Computed values

Task: estimate the DD-r²SCANH with spin-orbit coupling result for wurtsalt N₂ZnZr [P3m1].
Answer: excess of the least direct gap over the band gap by DD-r2SCANH 0.71 eV